DFT results

## LaAg2InO4 (P-3m1)
DFT (LDA) results
remark: without LO-TO splitting
highest Γ-point phonon frequency: 654 cm^-1

## rhombohedral SnB2TiS6 (#148), +0.5% biaxial strain in the (0001) plane
PET-OMat-S (machine-learned potential) results
remark: without LO-TO splitting
highest Γ-point phonon frequency: 795 cm^-1

## A15 Mo3Ir
DFT-r2SCAN results
remark: without LO-TO splitting
highest Γ-point phonon frequency: 270 cm^-1

## cubic VMo3 (#225)
DFT-r2SCAN results
remark: without LO-TO splitting
highest Γ-point phonon frequency: 282 cm^-1

## C15 NbCr2 (#227), +0.5% biaxial strain in the (001) plane
DFT-r2SCAN results
remark: without LO-TO splitting
highest Γ-point phonon frequency: 406 cm^-1

## rhombohedral NaIrS2 (#166)
MACE-MPA-0 (machine-learned potential) results
remark: without LO-TO splitting
highest Γ-point phonon frequency: 339 cm^-1

## monoclinic Nb2O5 (#12), +3% uniaxial strain along [001], other dimensions held
DFT-r2SCAN results
remark: without LO-TO splitting
highest Γ-point phonon frequency: 954 cm^-1
experimental value: unstrained Nb2O5 (N, C2/m): highest zone-centre phonon 995 cm⁻¹ (298 K)

## rhombohedral BeZn4S4Te (#160), -3.6% uniaxial strain along [11-20]
PET-MAD-S 1.6 (machine-learned potential) results
remark: without LO-TO splitting
highest Γ-point phonon frequency: 618 cm^-1

## cubic Ni3Si (#221), +2% uniaxial strain along [110]
HSE03 results
remark: without LO-TO splitting
highest Γ-point phonon frequency: 330 cm^-1

## hexagonal TiCuIn (#194)
DFT-r2SCAN results
remark: without LO-TO splitting
highest Γ-point phonon frequency: 242 cm^-1

## rhombohedral LaCoH6 (#166)
GAM results
remark: without LO-TO splitting
highest Γ-point phonon frequency: 1808 cm^-1

## tetragonal AgCdPO4 (#82)
DFT-r2SCAN results
remark: without LO-TO splitting
highest Γ-point phonon frequency: 1007 cm^-1

## HfZrCo2Zn (Imm2), +2.25% uniaxial strain along [010]
DFT-r2SCAN results
remark: without LO-TO splitting
highest Γ-point phonon frequency: 252 cm^-1

## CsCl-type PdIn, +1% biaxial strain in the (111) plane
DFT-HSE06 results
remark: without LO-TO splitting
highest Γ-point phonon frequency: 144 cm^-1

## tetragonal In4PAs2Sb (#111)
GFN1-xTB (tight binding) results
remark: without LO-TO splitting
highest Γ-point phonon frequency: 317 cm^-1

## InSbS3 (Cmc21)
MACE-MPA-0+D3(BJ) (machine-learned potential) results
remark: without LO-TO splitting
highest Γ-point phonon frequency: 309 cm^-1